Simulation summary

Formula & Space group & Method & Result \\
\hline
La4Pd3O10 & C2/m & r²SCAN & crystal density 6.92 g/cc; energy relative to competing phases 155 meV/atom; cohesive energy per atom 5.63 eV per atom; electronic density of states at the Fermi level N(EF) 0.24 per eV per atom \\
ZrTi4MoO13 & C2/m & r2SCAN+rVV10 & crystal density 4.29 g/cc; cohesive energy per atom 6.74 eV per atom \\
Ni2Pt & I4/mmm & r²SCAN & crystal density 14.07 g/cc; energy relative to competing phases 47 meV/atom; cohesive energy per atom 5.05 eV per atom; electronic density of states at the Fermi level N(EF) 1.03 per eV per atom \\
Mo2Os2N & P63/mmc & r²SCAN & crystal density 15.28 g/cc; energy relative to competing phases -28 meV/atom; cohesive energy per atom 6.73 eV per atom; electronic density of states at the Fermi level N(EF) 0.49 per eV per atom \\
GeSi7C8 & F-43m & r²SCAN & crystal density 3.60 g/cc; energy relative to competing phases 52 meV/atom; cohesive energy per atom 6.30 eV per atom \\
aluminate sodalite Ca4Al6O12S & - & r²SCAN & crystal density 2.47 g/cc; energy relative to competing phases 11 meV/atom; cohesive energy per atom 6.15 eV per atom \\
Hf2Zr2Hg2C3 & P-3m1 & GGA-PBEsol & crystal density 11.59 g/cc; energy relative to competing phases -7 meV/atom; electronic density of states at the Fermi level N(EF) 0.20 per eV per atom \\
PtGe2Si3As2 & P-1 & r2SCAN+rVV10 & crystal density 6.25 g/cc; energy relative to competing phases 53 meV/atom; cohesive energy per atom 4.55 eV per atom \\
YScBe7 & R-3m & r²SCAN & crystal density 3.00 g/cc; energy relative to competing phases 74 meV/atom; cohesive energy per atom 3.97 eV per atom; electronic density of states at the Fermi level N(EF) 0.30 per eV per atom \\
La6Cu7ScO14 & R-3 & r2SCANh & crystal density 5.34 g/cc; energy relative to competing phases 38 meV/atom \\
KAg23Ni7InF48 & P1 & r2SCAN+U & crystal density 6.02 g/cc; energy relative to competing phases 17 meV/atom \\
Ca3Eu2C3P2 & Pnma & r²SCAN & crystal density 4.40 g/cc; energy relative to competing phases 35 meV/atom; cohesive energy per atom 4.80 eV per atom \\
BaZrO2Te & P4mm & r²SCAN & crystal density 5.55 g/cc; energy relative to competing phases 336 meV/atom; cohesive energy per atom 5.88 eV per atom \\
CrTiN2 & I41/amd & r²SCAN & crystal density 5.76 g/cc; energy relative to competing phases 32 meV/atom; cohesive energy per atom 5.81 eV per atom; electronic density of states at the Fermi level N(EF) 0.25 per eV per atom \\
MnThU3N8 & I4mm & r²SCAN & crystal density 11.30 g/cc; energy relative to competing phases 54 meV/atom; cohesive energy per atom 6.38 eV per atom \\
MgBe2N2 & P-3m1 & r²SCAN & crystal density 3.08 g/cc; energy relative to competing phases -94 meV/atom; cohesive energy per atom 4.98 eV per atom \\
CaSi2O5 & P21/c & r2SCAN+rVV10 & crystal density 3.04 g/cc; energy relative to competing phases 34 meV/atom; cohesive energy per atom 6.45 eV per atom \\
GdCu2O4 & C2/c & r²SCAN & crystal density 7.43 g/cc; energy relative to competing phases -63 meV/atom; cohesive energy per atom 5.17 eV per atom \\
SrZn15S16 & Pm & r2SCANh & crystal density 4.03 g/cc; energy relative to competing phases 38 meV/atom \\
CuSbSe & Pmn21 & r²SCAN & crystal density 6.84 g/cc; energy relative to competing phases 62 meV/atom; cohesive energy per atom 3.09 eV per atom; electronic density of states at the Fermi level N(EF) 0.34 per eV per atom \\
ScSBr & Pmmn & r2SCAN+rVV10 & crystal density 3.43 g/cc; energy relative to competing phases -9 meV/atom; cohesive energy per atom 5.03 eV per atom \\
GaAl4As5 & I-4 & r2SCAN+rVV10 & crystal density 4.04 g/cc; energy relative to competing phases 2 meV/atom; cohesive energy per atom 3.90 eV per atom \\
La2NiBi & Pnma & r2SCAN+rVV10 & crystal density 7.89 g/cc; energy relative to competing phases -1 meV/atom; cohesive energy per atom 4.77 eV per atom; electronic density of states at the Fermi level N(EF) 0.21 per eV per atom \\
YSi3 & I4/mmm & r²SCAN & crystal density 4.07 g/cc; energy relative to competing phases 163 meV/atom; electronic density of states at the Fermi level N(EF) 0.34 per eV per atom \\
BaMgPd & P4/nmm & GGA-PBEsol & crystal density 5.51 g/cc; electronic density of states at the Fermi level N(EF) 0.35 per eV per atom \\
NdZnAl3 & I4mm & r²SCAN & crystal density 4.94 g/cc; energy relative to competing phases 1 meV/atom; electronic density of states at the Fermi level N(EF) 0.31 per eV per atom \\
CsNb8O14 & C2/m & r²SCAN & crystal density 6.31 g/cc; energy relative to competing phases 27 meV/atom; cohesive energy per atom 6.62 eV per atom; electronic density of states at the Fermi level N(EF) 0.10 per eV per atom \\
TaVNi & Cmcm & r²SCAN & crystal density 11.58 g/cc; energy relative to competing phases 29 meV/atom; cohesive energy per atom 5.96 eV per atom; electronic density of states at the Fermi level N(EF) 0.88 per eV per atom \\
BaLa4Si3 & I4/mcm & r²SCAN & crystal density 5.47 g/cc; energy relative to competing phases 73 meV/atom; cohesive energy per atom 4.56 eV per atom; electronic density of states at the Fermi level N(EF) 0.50 per eV per atom \\
SrCaTe2 & R-3m & r2SCAN+rVV10 & crystal density 4.62 g/cc; energy relative to competing phases 6 meV/atom; cohesive energy per atom 4.27 eV per atom \\
Gd2CrSiO8 & I-4m2 & r²SCAN & crystal density 5.51 g/cc; energy relative to competing phases -11 meV/atom; cohesive energy per atom 6.26 eV per atom \\
Mo3Si5B & Cmcm & r²SCAN & crystal density 6.46 g/cc; cohesive energy per atom 5.57 eV per atom; electronic density of states at the Fermi level N(EF) 0.18 per eV per atom \\